First-principles data

According to HSE06, I substituting for Te (site 3 of 4) in MgZn6S3Te4 [Cm] (1 in 12) has a calculated largest gap near EF of 1.863 eV and a calculated E_LUMO − E_HOMO of 0.000 eV. At the GGA-PBEsol level, Sn₂Sr₅BaTe₈ [Amm2] shows a directionally averaged hole effective mass (harmonic mean) of 0.374 m_e and a mixing enthalpy with respect to Pmm2 Ba₃SnTe₄ and Pmm2 Sr₃SnTe₄ of 6.230 meV/atom. At the SevenNet-0 (machine-learned potential) level, RhMn₅(10-10) [P-62m] (thickness t = 15.1 Å) shows a surface energy γ of 2.25 J/m2. According to r²SCAN, GaAgSc₂ [Fm-3m] has a lattice constant a of 6.771 Å. At the GGA-PBEsol level, the Sb_Se defect (next to 1 Cd and 3 Zn) in Zn₅Cd₂S₅Se₂ [R3m] (dopant: Sb, 12.5%) (remark: doubtful: the moment doesn't fit the electron count, so bands are partly filled on this k-mesh) shows a calculated largest gap near EF of 0.345 eV and a calculated E_LUMO − E_HOMO of 0.000 eV. According to DD-r²SCANH, lanthanum zirconate pyrochlore has a calculated largest gap near EF of 6.471 eV and a calculated E_LUMO − E_HOMO of 6.471 eV. At the r²SCAN level, SrScPd2Al [I-4m2] shows a lattice constant a of 4.293 Å and a unit-cell parameter c of 11.80 Å. At the SOGGA level, the Va_Sb× defect (site 4 of 4) in Al₈PAs₃Sb₄ [Pm] (pure-element reservoirs, 32-atom supercell) shows a formation energy of 2.64 eV. According to LDA, CsK2InBr4 [I4/mmm] (remark: doubtful: it includes the strain energy of another functional's geometry) has a formation energy from the elements of -1.64 eV/atom. According to SevenNet-l3i5 (machine-learned potential), Ni₅Pt₆P(001) [Immm] (thickness t = 11.5 Å) has a surface energy γ of 1.73 J/m2. According to HSE06, a neutral As-on-P antisite (site 1 of 6) in Ga3Al5P6As2 [Pm] (32-atom cell, from the pure elements) (remark: doubtful: it includes the strain energy of another functional's geometry) has a formation energy of 0.18 eV. At the r²SCAN level, the K_Sr defect in ZnPtSrBa [R3m] (1/7 substitution) shows an electronic density of states near the Fermi level (within about 0.4 eV) of 0.666 states/eV per atom. According to r²SCAN+D3(BJ), As substituting for S (site 1 of 2) in 3R-MoS2 [R3m] (12.5% As) has a lattice constant a of 3.208 Å, a unit-cell parameter c of 17.77 Å, an average nearest-neighbor distance at the 3-coordinate dopant site of 2.523 Å and a relative change in volume per atom of -1.428 %. According to LDA, AgPdZr [P6₃/mmc] has an electronic density of states near the Fermi level (within about 0.2 eV) of 0.691 states/eV per atom. At the HSE06 level, BiSc₃Te₂(100) [I4/mmm] (thickness t = 8.3 Å) shows a calculated band gap Eg of 0.00 eV. According to HISS, TiHfSi [P31m] has an electronic density of states near the Fermi level (within about 0.4 eV) of 0.373 states/eV per atom.